Calculated properties

Within optPBE-vdW, platinum at the copper position in ZrRh2Cu (space group P4/mmm) (1 in 8) (remark: doubtful: it includes the strain energy of another functional's geometry) is found to have a ΔE_sub of -0.70 eV.

Within r²SCAN, neutral antisite rhodium on the tin sublattice in CrRh2Sn (space group I4/mmm) (32-atom cell, from the pure elements) is found to have a ΔEf of 2.05 eV.

the RuPt (10-11) surface (space group R-3m) (9.3 Å film) was studied in r²SCAN, where its specific surface energy equals 2.38 J/m².

Within BEEF-vdW, chalcopyrite-type zinc germanium phosphide is found to have a theoretical widest gap in the density of states around EF of 1.354 eV and a theoretical energy separation between the highest filled and lowest empty states of 1.354 eV. Experiment gives it a band gap of 2.2 eV.

the AgCuF6 (11-20) surface (space group R-3) (7.9 Å film) was studied in GGA-PBEsol, where its EA equals 8.81 eV.

Within r²SCAN+D3(BJ)-ATM, Ga5NPAs3 (space group Imm2) (remark: doubtful: it includes the strain energy of another functional's geometry) is found to have an E_form of -0.33 eV atom⁻¹.

Ge2N2O (space group Cm) was studied in DD-RSH-CAM, where its theoretical widest gap in the density of states around EF equals 5.748 eV and its theoretical energy separation between the highest filled and lowest empty states equals 5.748 eV.

Within GFN1-xTB (tight binding), Nb2S (space group P4/nmm) (remark: doubtful: it relaxed to a cell whose proportions differ from the given one's by over 8%) is found to have a V/N of 16.9 A^3/atom.

The (001) face of TlI3 (thallium triiodide) (space group Pnma) (19.1 Å film) was studied in HSE, where its specific surface energy equals 0.03 J/m².

the LaFeSn3 (100) surface (space group I4mm) (9.3 Å film) was studied in HSE, where its theoretical energy band gap equals 0.00 eV.

Calcium at the barium position (9-fold site) in Ba3Hf2O7 (space group I4/mmm) (1 in 6) was studied in DD-PBE0, where its theoretical widest gap in the density of states around EF equals 5.694 eV and its theoretical energy separation between the highest filled and lowest empty states equals 5.694 eV.

Within optB86b-vdW+U, Fe substituting for Si in CdI2-type SiS2 (space group P-3m1) (1 in 9) is found to have a net spin magnetization integrated over the cell of 2.001 Bohr magnetons and a largest local magnetic moment (spin contribution) of 2.318 Bohr magnetons.

The (110) surface of In4HgSe3 (space group Pmn21) (12.0 Å film) was studied in r²SCAN+D4, where its ionization potential (IP) equals 4.37 eV.

Within HSE03, Ti4Ru (space group R-3m) is found to have a theoretical energy band gap of 0.00 eV.

Within GGA-PBEsol, Li2CdSiSe4 (space group I-42m) is found to have an E_form of -0.80 eV atom⁻¹.

Within N12, nickel at the zinc position in La3Pt4Zn4 (space group C2/m) (1 in 12) (remark: doubtful: it includes the strain energy of another functional's geometry) is found to have a ΔE_sub of 0.50 eV.

Within optB86b-vdW, Ba substituting for Ti in C15 TiCo2 (space group Fd-3m) (1 in 8) (remark: doubtful: it includes the strain energy of another functional's geometry) is found to have a ΔE_sub of 3.76 eV.

Tin at the indium position (next to 4 N) in In3AlN3P (space group P3m1) (1 in 12) was studied in r²SCAN, where its lattice parameter a equals 3.571 Å, its c-axis lattice parameter equals 11.90 Å, its average nearest-neighbor distance at the 4-coordinate dopant site equals 2.109 Å and its relative variation of the volume per atom equals 0.243 %.

Within r²SCAN+D4, a neutral Al vacancy (site 2 of 2) in ZnAl2Se3Te (space group P1) (35-atom cell) is found to have a theoretical widest gap in the density of states around EF of 1.154 eV and a theoretical energy separation between the highest filled and lowest empty states of 0.376 eV.

the Cu5Sb (010) surface (space group C2/m) (7.5 Å film) was studied in DFT-LDA (remark: doubtful: it includes the strain energy of another functional's geometry), where its specific surface energy equals 1.27 J/m².

Pt3Ni5 (space group P4/mmm) was studied in MEAM (force field), where its Hill-averaged shear modulus GH equals 68.65 GPa, its isotropic Young's modulus in the Voigt–Reuss–Hill (VRH) scheme equals 186.1 GPa, its elastic constant C11 equals 368.1 GPa, its elastic constant C12 equals 150.0 GPa, its elastic constant C13 equals 172.7 GPa and its elastic constant C33 equals 236.6 GPa.

Arsenic at the oxygen position (1-fold site) in a sheet of ZrW2O8 (zirconium tungstate) (1 in 24) was studied in GGA-PBEsol (remark: doubtful), where its ionization potential (IP) equals 6.58 eV.

Substitutional iron in α-tin (space group Fd-3m) (6.25% Fe) was studied in r²SCAN, where its density of states within about 0.4 eV of the Fermi energy equals 0.291 states/eV per atom, its net spin magnetization integrated over the cell equals 3.657 Bohr magnetons and its largest local magnetic moment (spin contribution) equals 3.357 Bohr magnetons.

Within r²SCAN, palladium at the rhodium position (next to 1 As, 2 Rh and 5 Sn) in Rh4Sn3As (space group Pm) (1 in 16) is found to have a ΔE_sub of -0.17 eV.

Within GGA-PBEsol, TiVGe (space group I4/mmm) is found to have an elastic constant C33 of 324.9 GPa, an elastic constant C44 of 85.54 GPa and a Poisson's ratio (Voigt–Reuss–Hill average) of 0.327.

Within PET-OMat-S (machine-learned potential), V2RhC (space group P63/mmc) (remark: without LO-TO splitting) is found to have a highest optical phonon frequency at Γ of 714 cm⁻¹.

PdNi4AlP (space group P4/mmm) was studied in r²SCAN+SOC, where its density of states within about 0.4 eV of the Fermi energy equals 0.278 states/eV per atom.

TeSeO4 (space group Pmc21) was studied in r²SCAN+D3(BJ), where its CBM effective mass equals 0.89 m₀.

A neutral Co vacancy in W2Ru3Co3 (space group P-6m2) (24-atom cell) was studied in HISS, where its density of states within about 0.4 eV of the Fermi energy equals 0.375 states/eV per atom.

Within HSE12s, a neutral W vacancy (site 3 of 4) in W5Mo7 (space group P2/m) (24-atom cell) is found to have a density of states within about 0.4 eV of the Fermi energy of 0.435 states/eV per atom.

the Y6Al2N (111) surface (space group Fm-3m) (16.4 Å film) was studied in HSE, where its density of states within about 0.2 eV of the Fermi energy equals 0.705 states/eV per atom.

A freestanding sheet of SiC (silicon carbide) was studied in HSE, where its theoretical widest gap in the density of states around EF equals 3.390 eV and its theoretical energy separation between the highest filled and lowest empty states equals 3.390 eV.